Calculated properties

* FeFrO8Se2 in R-3, no. 148: r²SCAN+U hole effective mass in the ab plane 16 m_0, hole effective mass along [001] 9.1 m_0
* cadmium diphosphide in I4_122, no. 98: r²SCAN hole effective mass in the ab plane 0.72 m_0, hole effective mass along [001] 0.38 m_0